{"compound": "an O vacancy in amorphous In-Ga-Zn oxide (In:Ga:Zn = 10:1:1)", "method": "HISS + transition-state theory with r2SCAN prefactors", "remark": "a learned potential made the glass; not checked against measurements", "standard deviation over samples of Ea for defect diffusion, charge state +2, T from 100 to 400 °C [eV]": 0.16}
{"compound": "an O vacancy in amorphous Ga-Zn oxide (Ga:Zn = 1:5)", "method": "HSE06 (relaxed in HSE06) + transition-state theory with r2SCAN prefactors", "remark": "a learned potential made the glass; not checked against measurements", "standard deviation over samples of Ea for defect diffusion, charge state +2, T from 100 to 400 °C [eV]": 0.14}